DFT results

Formula, Space group, Functional, Remark, Energy of mixing from InGaSb2 and InGaAs2 in the P4/nmm structure [meV/atom]
InGaSbAs, "P4/nmm, no. 129", PET-OMAD-S (machine-learned potential), doubtful: the cell and its end members may not have kept one structure, -1.965